Calculated properties

According to r2SCAN, Chevrel phase LiMo6Se8 [R-3] (remark: the magnetic order is undecided) has a net magnetic moment μ of 0.03 μ_B/atom.